r2SCAN predicts that trigonal Sc4KB6O2 (P-3m1) has a G of 109 GPa and a modulus of elasticity of 266 GPa. r2SCAN+rVV10 gives rhombohedral AlCdSbS (R3m) a G of 24 GPa and a modulus of elasticity of 64 GPa. r2SCAN gives Sr6O5S (C2/m) a G of 49 GPa and a modulus of elasticity of 123 GPa. r2SCAN gives hexagonal CdTl2O2 (P63mc) a G of 16 GPa and a modulus of elasticity of 42 GPa. r2SCAN predicts that orthorhombic WCr2Lu2O12 (Fddd) has a G of 31 GPa and a modulus of elasticity of 82 GPa. r2SCAN predicts that cubic iron orthovanadate (P-43m) has a G of 45 GPa and a modulus of elasticity of 125 GPa. r2SCAN predicts that ScHf3N4 (P-3m1) has a G of 184 GPa and a modulus of elasticity of 447 GPa. r2SCAN predicts that hexagonal actinium(III) fluoride (P63/mmc) has a G of 37 GPa and a modulus of elasticity of 100 GPa. r2SCAN predicts that tetragonal ZnNi2Mg2 (I4/mmm) has a G of 40 GPa and a modulus of elasticity of 104 GPa. r2SCAN predicts that Pd11Ag24Po (Cm) has a G of 34 GPa and a modulus of elasticity of 94 GPa. r2SCAN gives rhombohedral Os2Re3Ta4Lu (R-3m) a G of 140 GPa and a modulus of elasticity of 358 GPa. r2SCAN+U predicts that monoclinic Ni3Bi7LiSeO24 (P2) has a G of 62 GPa and a modulus of elasticity of 162 GPa.